Computed values

Q: What does r2SCAN meta-GGA give for rhombohedral NiAuCd₂ (space group R3m)?
A: The E_f is 0.1 eV/atom.

Task: estimate the r2SCAN meta-GGA result for BaPdNiSi (space group R3m) (on the lattice of BaPdNiGa) (remark: doubtful).
Answer: intraband plasma energy for polarisation parallel to the c axis 1.313 eV

Q: What does DFT (PBEsol) give for orthorhombic SnSi₅C₆ (space group Pmm2)?
A: The incompressibility is 204 GPa.

Q: What does DFT (PBEsol) give for monoclinic Cu₂ZnSnSe₃S (space group Cm)?
A: The average volume per atom is 22 Å^3/atom.

Task: estimate the PET-MAD-S 1.6 (machine-learned potential) result for tetragonal ordered RuGe₀.₂Si₀.₈ (space group P4/mmm).
Answer: C44 105.9 GPa, Poisson's ratio from the Hill-averaged bulk and shear moduli 0.265, longitudinal sound velocity v_l (polycrystalline) 6.534 km s⁻¹, polycrystalline transverse sound velocity 3.696 km s⁻¹ and θ_D from elastic constants 525.5 K

Q: What does HSE06 hybrid DFT give for trigonal Pd₂In₃ (space group P3̄m1) (+1.2% uniaxial strain along [0001]) (remark: doubtful: the k-mesh, or the interpolation on it, may be too coarse; without LO-TO splitting)?
A: The highest Γ-point phonon frequency is 174 1/cm.

Task: estimate the r2SCAN meta-GGA result for cubic Zr₂PdAu (space group Fm3̄m).
Answer: calculated density 10.46 g cm⁻³, average distance from each atom to its closest neighbor 2.926 Å, unit-cell parameter a 6.757 Å and avg. NN distance at the Zr site (8 neighbors) 2.926 Å

Task: estimate the r2SCAN meta-GGA result for BaSnTe (space group P-6m2).
Answer: E_f -0.8 eV/atom